Calculated properties

formula  system  functional  remark  result
polar Pca2₁ phase of HfO₂ with 6.25 cat.% Ce  (001) film, εxx = εyy = +1%, single SQS cell (Hf₃₀Ce₂O₆₄)  r2SCAN+rVV10  not checked against measurements  theoretical electronic band gap (counting any defect levels) 2.33 eV
cubic zinc-blende ZnO with 16.7% of the cations substituted by Be  fully relaxed, single Zn₄₀Be₈O₄₈ SQS  HSE06 on r2SCAN+rVV10 geometries  this method missed its lab check  theoretical electronic band gap (counting any defect levels) 2.98 eV
polar orthorhombic (Pca21) ZrO2 with In on 6.25% of the cation sites and compensating vacancies on 1.56% of the O sites  stress-free, one quasi-random Zr30In2O63 cell  HSE06 on r2SCAN+rVV10 geometries  not checked against measurements  theoretical electronic band gap (counting any defect levels) 4.95 eV
Y-doped monoclinic HfO₂ (P21/c) with Y on 6.25% of cation sites and charge-compensating vacancies on 1.56% of O sites  in-plane cell vectors of the polar phase's (111) plane scaled by +2% biaxial strain, own orientation of lowest energy, one special quasi-random Hf₃₀Y₂O₆₃ cell  r2SCAN+rVV10  not checked against measurements  theoretical electronic band gap (counting any defect levels) 4.00 eV
B-substituted Al₀.₇₅Sc₀.₂₅N in the layered hexagonal phase, kept flat, with B at 8.33% cation-site occupancy  in-plane lattice fixed to that of wurtzite (0001) at +2% biaxial strain, one Al₃₂Sc₁₂B₄N₄₈ special quasirandom structure  r²SCAN  the same calculation in HSE06 missed its lab check  theoretical electronic band gap (counting any defect levels) 2.05 eV
Cd-doped, O-deficient tetragonal ZrO₂ (P42/nmc) with Cd on 6.25% of cation sites and compensating vacancies on 3.12% of O sites  fully relaxed, single Zr₃₀Cd₂O₆₂ SQS  HSE06 on r2SCAN+rVV10 geometries  not checked against measurements  theoretical electronic band gap (counting any defect levels) 5.03 eV
polar o-HfO₂ with 3.12% of the cations replaced by Ca and 1.56% of the O sites left vacant as compensation  (111) film, εxx = εyy = -2%, single SQS cell (Hf₃₁CaO₆₃)  HSE06 on r2SCAN+rVV10 geometries  not checked against measurements  theoretical electronic band gap (counting any defect levels) 5.26 eV
La-doped monoclinic HfO₂ (P21/c) with La on 6.25% of cation sites and charge-compensating vacancies on 1.56% of O sites  in-plane cell vectors of the polar phase's (111) plane scaled by -3% biaxial strain, own orientation of lowest energy, one special quasi-random Hf₃₀La₂O₆₃ cell  HSE06 on r2SCAN+rVV10 geometries  not checked against measurements  theoretical electronic band gap (counting any defect levels) 4.95 eV
polar orthorhombic (Pca21) ZrO₂ with Ga on 3.12% of the cation sites and Nb on 3.12% of the cation sites  no applied stress, Zr₃₀GaNbO₆₄ quasirandom supercell (one configuration), homogeneous reversal via polar-spacer layer interchange  HSE06 on r2SCAN+rVV10 geometries  the band's highest image may be no saddle; another path to the same state is lower  theoretical electronic band gap (at the transition state) 5.18 eV
polar o-Hf₀.₅Zr₀.₅O₂ with 6.25% of the cations replaced by Dy and 1.56% of the O sites left vacant as compensation  no applied stress, Hf₁₅Zr₁₅Dy₂O₆₃ quasirandom supercell (one configuration), homogeneous reversal via polar-spacer layer interchange  HSE06 on r2SCAN+rVV10 geometries  4f levels left out  theoretical electronic band gap (at the transition state) 5.19 eV
Y-substituted Pbca Hf₀.₅Zr₀.₅O₂ (antipolar orthorhombic), Y/(all cations) = 6.25%, compensating O vacancy site fraction = 1.56%  in-plane cell vectors of the polar phase's (001) plane scaled by -1% biaxial strain, own orientation of lowest energy, one special quasi-random Hf₁₅Zr₁₅Y₂O₆₃ cell  HSE06 on r2SCAN+rVV10 geometries  not checked against measurements  theoretical electronic band gap (counting any defect levels) 5.03 eV
4L-MoSe₂ (AbA/BcB/CaC/BcB)  bottom-up stacking notation, uppercase anions  HSE06 on r2SCAN+rVV10 geometries  not checked against measurements  theoretical electronic band gap 1.55 eV